formula; space group; case; theory; E_vac − E_VBM [eV]
Sc₅GaN₆(010) slab; C2/m, no. 12; 4.7 Å film; HSE06 hybrid DFT; 3.41
In₂TeS₄(100) slab; I4/m, no. 87; 14.5 Å film; PBEsol+D3(BJ); 6.04